Simulation summary

HISS predicts that a complex of H at an interstitial site and a substitutional Ta impurity at the Hf site (H_i–Ta_Hf) in monoclinic HfO2 (total spin moment of 1 μB in the -1 charge state and 2 μB in the -2 charge state, with a metastable structure in the -1 charge state) (remark: the pair isn't bound at some charges; the host also self-traps holes; such values missed their lab check) has a PL band width W(0 K) for hole capture by the -2 state of 0.55 eV.